First-principles data

At the r2SCAN+rVV10 level, an isolated slab with 8 metal-atom layers built from bulk ferroelectric Pca21 HfO2 in the (101) orientation (c-axis polarization, per 36 Å² cell: 1 extra OH⁻ on the positive side, 1 extra H⁺ on the negative side) (remark: not checked against measurements) shows a mean cation–O bond length for 2-coordinate O on the negatively polarized surface of 1.97 Å, an average partial charge (Bader) of O with cation coordination number 2 at the negative polar surface of -1.25 e, a mean cation–O bond length for 3-coordinate O on the negatively polarized surface of 2.13 Å, an average partial charge (Bader) of O with cation coordination number 3 at the negative polar surface of -1.32 e, a mean metal–OH distance for OH bonded to 2 metal atoms at the negative polar face of 2.22 Å and an average Bader charge qB of OH bridging 2 cations on the negatively polarised face of -0.70 e.
At the r2SCAN+rVV10 level, a substrate-free Hf0.5Zr0.5O2 film 8 cation layers thick, cut parallel to the (011) plane of the monoclinic P21/c crystal (alternating Hf and Zr planes, +1.5% biaxial strain, clean surfaces) (remark: not checked against measurements) shows a mean cation–O bond length for 2-coordinate O on the higher-vacuum-level side of 1.97 Å, a Bader charge averaged over O atoms bound to 2 cations on the face of higher vacuum level of -1.21 e, a mean cation–O bond length for 3-coordinate O on the higher-vacuum-level side of 2.13 Å and a Bader charge averaged over O atoms bound to 3 cations on the face of higher vacuum level of -1.33 e.
According to r2SCAN+rVV10, an isolated slab with 8 metal-atom layers built from bulk ferroelectric Pca21 ZrO2 in the (111) orientation (bare slab, polar direction along c) (remark: not checked against measurements) has a mean cation–O bond length for 2-coordinate O on the negatively polarized surface of 2.00 Å, an average partial charge (Bader) of O with cation coordination number 2 at the negative polar surface of -1.25 e, a mean cation–O bond length for 3-coordinate O on the negatively polarized surface of 2.15 Å, an average partial charge (Bader) of O with cation coordination number 3 at the negative polar surface of -1.34 e, a mean cation–O bond length for 4-coordinate O on the negatively polarized surface of 2.21 Å and an average partial charge (Bader) of O with cation coordination number 4 at the negative polar surface of -1.34 e.